[a learned potential, at 300 K with vibrations, on a structure that the potential relaxed and DFT didn't] ilmenite-type CoMnO3: vibrationally corrected equilibrium volume at 300 K (machine learning interatomic potential) = 9.68 Å^3/atom
[PBE] Cu5Sn (R32, #155): density = 8.83 g cm⁻³, E_hull (compound itself excluded from the hull) = 36 meV/atom, cohesion energy = 3.43 eV atom⁻¹, N(E_F) = 0.32 per eV per atom
[r2SCAN] Pd5InSi (P4/mmm, #123): minimum eigenvalue of the electron-phonon resistivity tensor ρ_e-ph at 300 K = 7.39 micro-ohm cm
[rev-vdW-DF2] NbWMoRe (F-43m, #216): volume per atom = 15.9 Å^3/atom